Pb₃Zn₂SeTe₄ (R3m)
functional: PET-OMAD-S (machine-learned potential)
formation energy from the elements: -0.2 eV per atom

Rb₂Mg₂PSb (P4mm)
functional: DFT (PBEsol)
formation energy from the elements: -0.6 eV per atom

YSbO₄ (P2₁/c)
functional: r²SCAN+D3(BJ)
formation energy from the elements: -2.6 eV per atom

Y₅Pb₂O₁₂ (yttrium lead oxide) (C2/m)
functional: WC
remark: doubtful: it includes the strain energy of another functional's geometry
formation energy from the elements: -2.6 eV per atom

intermetallic Mg₂TiGa (P4/mmm)
functional: AM05
formation energy from the elements: -0.1 eV per atom

Ba4SiGeTe8 (Pm)
functional: PET-OMat-S (machine-learned potential)
formation energy from the elements: -1.1 eV per atom

BaIn5 (P6/mmm)
functional: DFT-LDA
formation energy from the elements: -0.3 eV per atom

NbAsP (C2/m)
functional: DFT (PBEsol)
formation energy from the elements: -0.7 eV per atom

Mg₂Zn₃S₄Te (R3m)
functional: HSE06 hybrid DFT
formation energy from the elements: -1.0 eV per atom

La6InAgZn4 (I4/mmm)
functional: r2SCAN meta-GGA
formation energy from the elements: -0.4 eV per atom

Cd₄PbS₅ (cadmium lead sulfide) (R3m)
functional: DFT (PBEsol)
formation energy from the elements: -0.6 eV per atom

intermetallic HfAu₂Zn (Fm3̄m)
functional: rVV10
formation energy from the elements: -0.4 eV per atom

intermetallic Nb₄Pt (C2/m)
functional: PET-OMat-S (machine-learned potential)
formation energy from the elements: -0.2 eV per atom

intermetallic Zr₈AlGa (P4/m)
functional: DFT (PBEsol)
formation energy from the elements: -0.2 eV per atom

W₃N₂ (tungsten nitride) (R3̄m)
functional: DFT-LDA
formation energy from the elements: -0.2 eV per atom

intermetallic BaCu₂Sn₂ (C2/m)
functional: SG4
formation energy from the elements: -0.4 eV per atom

Li₂ClBr (I4̄2d)
functional: r²SCAN+D3(BJ)-ATM
formation energy from the elements: -2.0 eV per atom

intermetallic Ta₃Ru₄Cu (Pmmm)
functional: r²SCAN+SOC
formation energy from the elements: -0.4 eV per atom

intermetallic MgLaPt₂Al₂ (P3̄m1)
functional: rev-vdW-DF2
formation energy from the elements: -0.9 eV per atom

K₂Ca₂PAs (P4mm)
functional: PET-OMat-S (machine-learned potential)
formation energy from the elements: -0.8 eV per atom

Li2GeSeTe (P21/m)
functional: r2SCAN meta-GGA
formation energy from the elements: -0.8 eV per atom

Hf₄C₂SiSn (P6̄m2)
functional: HSE06 hybrid DFT
remark: doubtful: it includes the strain energy of another functional's geometry
formation energy from the elements: -0.9 eV per atom

Y₄AsSbBi₂ (P2/m)
functional: TM
remark: doubtful: it includes the strain energy of another functional's geometry
formation energy from the elements: -1.2 eV per atom

Na₂MgSnBr₆ (sodium magnesium tin bromide) (R3)
functional: rev-vdW-DF2
remark: doubtful: it includes the strain energy of another functional's geometry
formation energy from the elements: -1.5 eV per atom